Computed values

- Ni4In3Sn3 (P2/m), 1 + 1 superlattice: HISS density of states within about 0.4 eV of the Fermi energy 0.266 states/eV per atom
- MgNbFeCo (P4/nmm, No. 129), 1/1 SL: LDA density of states within about 0.4 eV of the Fermi energy 0.490 states/eV per atom
- YNi2Sb (P6_3/mmc, No. 194): MS-PBEl density of states within about 0.4 eV of the Fermi energy 0.622 states/eV per atom
- Mo6RhGa (Pm-3, No. 200): AM05 density of states within about 0.4 eV of the Fermi energy 0.915 states/eV per atom
- ordered MoAs0.5P0.5 (Pmm2, No. 25), 1/1 SL: AM05 density of states within about 0.4 eV of the Fermi energy 0.450 states/eV per atom
- PdCuTe2Se2 (P2/m), 1 + 1 superlattice: GGA-PBEsol density of states within about 0.4 eV of the Fermi energy 0.520 states/eV per atom, Voigt–Reuss–Hill shear modulus 27.86 GPa, modulus of elasticity (Hill average) 74.80 GPa, highest Γ-point phonon frequency of the simulation cell 212.0 1/cm, ν_VRH 0.342, longitudinal sound velocity v_l (polycrystalline) 3.894 km s⁻¹
- Ti6ZnSn (P4/mmm, No. 123), 2/2 SL: r²SCAN density of states within about 0.4 eV of the Fermi energy 1.222 states/eV per atom
- TaMoCr2C2 (Pm, No. 6): HSE density of states within about 0.4 eV of the Fermi energy 0.526 states/eV per atom
- Mn2FeCo (C2/m, No. 12), 2/2 SL: GGA-PBEsol density of states within about 0.4 eV of the Fermi energy 1.304 states/eV per atom
- ordered TaZrInAl0.5Ga0.5 (P4mm, No. 99), 1/1 SL: SCAN density of states within about 0.4 eV of the Fermi energy 0.439 states/eV per atom
- Sc2GeTe (R-3m): r²SCAN density of states within about 0.4 eV of the Fermi energy 0.168 states/eV per atom
- ordered Sr0.5Ca0.5NbO3 (P4/mmm, No. 123), 2/2 SL: TASK density of states within about 0.4 eV of the Fermi energy 0.241 states/eV per atom
- ordered TiSe0.5S0.5 (P-6m2, No. 187), 1/1 SL: LDA density of states within about 0.4 eV of the Fermi energy 0.405 states/eV per atom
- CaMgCu2 (P4/mmm): SCAN+rVV10 density of states within about 0.4 eV of the Fermi energy 0.417 states/eV per atom
- CaCuBi (F-43m, No. 216): GGA-PBEsol density of states within about 0.4 eV of the Fermi energy 0.098 states/eV per atom, Voigt–Reuss–Hill shear modulus 34.16 GPa, modulus of elasticity (Hill average) 84.85 GPa, elastic stiffness c11 107.3 GPa, elastic stiffness c12 28.49 GPa, elastic stiffness c44 31.05 GPa
- CoNiInBi (Pmn2_1, No. 31): vdW-DF-C09 density of states within about 0.4 eV of the Fermi energy 0.927 states/eV per atom
- A15 Nb3Si: HSE density of states within about 0.4 eV of the Fermi energy 0.827 states/eV per atom
- Sc2Ti2GaGe (P4mm, No. 99), 1/1 SL: optPBE-vdW density of states within about 0.4 eV of the Fermi energy 1.011 states/eV per atom, spin polarization around the Fermi energy -4.55 %, maximum atom-resolved spin moment 0.284 Bohr magnetons
- ZrTa3Al2 (Fmm2, No. 42): MGGAC density of states within about 0.4 eV of the Fermi energy 0.483 states/eV per atom
- PtAu3 (R-3m, No. 166): r²SCAN+rVV10 density of states within about 0.4 eV of the Fermi energy 0.370 states/eV per atom
- Ru3AsP (P3m1), 1 + 1 superlattice: r²SCAN density of states within about 0.4 eV of the Fermi energy 0.595 states/eV per atom
- SrMgCu2 (P4/mmm): revTPSS density of states within about 0.4 eV of the Fermi energy 0.448 states/eV per atom
- ordered Hf0.5Ti0.5V3 (P2_1/m, No. 11), 2/2 SL: r²SCAN+D3(BJ) density of states within about 0.4 eV of the Fermi energy 1.461 states/eV per atom
- La2Pd2Cu (Cmmm, No. 65): r²SCAN density of states within about 0.4 eV of the Fermi energy 0.669 states/eV per atom
- NiAgIn4 (P4/nbm), 1 + 1 superlattice: LAK density of states within about 0.4 eV of the Fermi energy 0.452 states/eV per atom
- Ti8VMo (P4/n, No. 85), 2/2 SL: MGGAC density of states within about 0.4 eV of the Fermi energy 1.537 states/eV per atom
- CdPbZr6 (P4/nmm, No. 129), 2/2 SL: GGA-PBEsol density of states within about 0.4 eV of the Fermi energy 0.993 states/eV per atom
- Au5Sn (R32): LAK density of states within about 0.4 eV of the Fermi energy 0.272 states/eV per atom
- HfZrCuAgSn4 (Pm, No. 6), 2/2 SL: r²SCAN density of states within about 0.4 eV of the Fermi energy 0.404 states/eV per atom
- Co2CuPtNi2Si6 (Pm, No. 6), 1/1 SL: r²SCAN density of states within about 0.4 eV of the Fermi energy 0.439 states/eV per atom
- Ta5Ru (Cmmm, No. 65): HISS density of states within about 0.4 eV of the Fermi energy 0.617 states/eV per atom
- SnWO4 (I4_1md, No. 109): r²SCAN density of states within about 0.4 eV of the Fermi energy 0.504 states/eV per atom